{"formula": "MeOH adsorbed on bare monoclinic HfO2(001)", "case": "coverage 0.95 per nm², reacted: split into CH3O (on Hf) and H (on O), 1 O-H bond opened", "xc": "r2SCAN+rVV10", "remark": "the surface is metastable, as it has a lower form; other products may be lower", "reactive adsorption energy from the gas (negative if exothermic) [eV]": -2.82}
{"formula": "bare m-ZrO₂(1̄11) surface", "case": "ordered monolayer of the thiol C12H10S (R-SH → RS* + H*, R = biphenyl-4-yl, H* on a surface anion), 4.51 molecules per square nanometre, with 2 in the computational cell", "xc": "r2SCAN+rVV10 on rev-vdW-DF2 geometries", "remark": "this kind of calculation missed its lab check; such changes were mostly too negative; protons moved, so the layer isn't quite the equation's product", "change in work function on coating (the step in the vacuum level, with no band bending) [eV]": -1.02}